Computed values

According to PET-OMat-S (machine-learned potential), Zn2Ir3Fe (space group Cmmm, No. 65) has a lowest optical-branch frequency at the BZ center (negative for an imaginary mode) of 39.55 cm⁻¹.

At the SevenNet-0 (machine-learned potential) level, InZnAgSe3 (space group Cm, No. 8) shows a lowest optical-branch frequency at the BZ center (negative for an imaginary mode) of 27.66 cm⁻¹.

At the r²SCAN level, Al5NiCo2Ru2 (space group R-3m, No. 166) shows a lowest optical-branch frequency at the BZ center (negative for an imaginary mode) of 132.0 cm⁻¹.

According to PET-OMAD-S (machine-learned potential), Hf3N (space group R-3c, No. 167) has a lowest optical-branch frequency at the BZ center (negative for an imaginary mode) of 91.16 cm⁻¹.

According to SevenNet-l3i5 (machine-learned potential), AlFe5Ti4 (space group P4/mmm, No. 123) has a lowest optical-branch frequency at the BZ center (negative for an imaginary mode) of 72.86 cm⁻¹.

According to EAM (force field), Al7Ag4 (space group C2/m, No. 12) has a lowest optical-branch frequency at the BZ center (negative for an imaginary mode) of 61.30 cm⁻¹.

At the PET-OMAD-S (machine-learned potential) level, AgCuIn2Se4 (space group I-42m) shows a lowest optical-branch frequency at the BZ center (negative for an imaginary mode) of 38.59 cm⁻¹.

At the GGA-PBEsol level, In3Rh2 (space group P-3m1, No. 164) shows a lowest optical-branch frequency at the BZ center (negative for an imaginary mode) of 105.0 cm⁻¹.

According to EAM (force field), Ta3Mo8 (space group C2/m) has a lowest optical-branch frequency at the BZ center (negative for an imaginary mode) of 112.7 cm⁻¹.

At the SevenNet-0 (machine-learned potential) level, RbGeSbBr6 (space group P312, No. 149) shows a lowest optical-branch frequency at the BZ center (negative for an imaginary mode) of -77.99 cm⁻¹.

At the GGA-PBEsol level, CsRb4Br5 (space group I4/mmm) shows a lowest optical-branch frequency at the BZ center (negative for an imaginary mode) of 17.59 cm⁻¹.

According to SevenNet-l3i5 (machine-learned potential), LaBa4O5 (space group I4, No. 79) has a lowest optical-branch frequency at the BZ center (negative for an imaginary mode) of 70.97 cm⁻¹.

At the MACE-MPA-0 (machine-learned potential) level, InIr2Ti (space group P4/mmm, No. 123) shows a lowest optical-branch frequency at the BZ center (negative for an imaginary mode) of 55.73 cm⁻¹.

At the GGA-PBEsol level, In2GaAl2Sb5 (space group I-4m2) shows a lowest optical-branch frequency at the BZ center (negative for an imaginary mode) of 36.85 cm⁻¹.

At the GGA-PBEsol level, Rh5Y4Ca (space group P4/mmm, No. 123) shows a lowest optical-branch frequency at the BZ center (negative for an imaginary mode) of 41.14 cm⁻¹.

According to GGA-PBEsol, NbHf4C2N3 (space group Cm, No. 8) has a lowest optical-branch frequency at the BZ center (negative for an imaginary mode) of 127.7 cm⁻¹.

At the EAM (force field) level, NiPt3Co2 (space group P-3m1, No. 164) shows a lowest optical-branch frequency at the BZ center (negative for an imaginary mode) of 66.03 cm⁻¹.

At the GGA-PBEsol level, Zr6SiSb2 (space group P-62m) shows a lowest optical-branch frequency at the BZ center (negative for an imaginary mode) of 94.29 cm⁻¹.

At the GGA-PBEsol level, PbTe3 (space group P4/nmm) shows a lowest optical-branch frequency at the BZ center (negative for an imaginary mode) of 21.58 cm⁻¹.

According to MACE-MPA-0 (machine-learned potential), ZnCd2SeTe2 (space group Cm, No. 8) has a lowest optical-branch frequency at the BZ center (negative for an imaginary mode) of 39.86 cm⁻¹.

At the SevenNet-0 (machine-learned potential) level, Ti5MgN6 (space group C2/m, No. 12) shows a lowest optical-branch frequency at the BZ center (negative for an imaginary mode) of 141.8 cm⁻¹.

According to PET-OMat-S (machine-learned potential), Al2CoMn2B2 (space group Cmmm, No. 65) has a lowest optical-branch frequency at the BZ center (negative for an imaginary mode) of 155.3 cm⁻¹.

At the GGA-PBEsol level, Al6Cu3Mn (space group P3m1, No. 156) shows a lowest optical-branch frequency at the BZ center (negative for an imaginary mode) of 92.80 cm⁻¹.

According to EAM (force field), Al5Co2Ta (space group I4/mmm, No. 139) (remark: doubtful: it relaxed to a cell whose proportions differ from the given one's by over 8%) has a lowest optical-branch frequency at the BZ center (negative for an imaginary mode) of 92.22 cm⁻¹.

According to GGA-PBEsol, ZnLiNaTe2 (space group P3m1, No. 156) has a lowest optical-branch frequency at the BZ center (negative for an imaginary mode) of 51.70 cm⁻¹.

According to PET-OMAD-S+D3(BJ) (machine-learned potential), CoAsO4 (space group C2/m, No. 12) has a lowest optical-branch frequency at the BZ center (negative for an imaginary mode) of 217.9 cm⁻¹.

According to MEAM (force field), Co3Cr (space group I4/mmm, No. 139) has a lowest optical-branch frequency at the BZ center (negative for an imaginary mode) of 169.5 cm⁻¹.

According to GGA-PBEsol, AgAu4Mn (space group P4/mmm, No. 123) (remark: not the ground state) has a lowest optical-branch frequency at the BZ center (negative for an imaginary mode) of 60.45 cm⁻¹.

At the GGA-PBEsol level, AlZn4Pt2Si (space group P-6m2, No. 187) shows a lowest optical-branch frequency at the BZ center (negative for an imaginary mode) of 46.83 cm⁻¹.

At the PET-OMat-S (machine-learned potential) level, Sc6SbSe5 (space group C2/m) shows a lowest optical-branch frequency at the BZ center (negative for an imaginary mode) of 73.24 cm⁻¹.

According to EAM (force field), Ta2Co3Au2 (space group R-3m) has a lowest optical-branch frequency at the BZ center (negative for an imaginary mode) of 51.64 cm⁻¹.

According to PET-OMat-S (machine-learned potential), Ni8P (space group I4/mmm) has a lowest optical-branch frequency at the BZ center (negative for an imaginary mode) of 141.4 cm⁻¹.